Computed values

crystal	space group	case	method	surface energy per unit area [J m⁻²]
ordered InP$_{0.4}$As$_{0.4}$Sb$_{0.2}$	Imm2, #44	(100) facet, film 8.7 angstroms in thickness	PBE+D3(BJ)	0.6
BaLi$_{2}$GeS$_{4}$	I$\bar{4}$2m, #121	(100) facet, film 13.4 angstroms in thickness	DFT-r2SCAN	0.5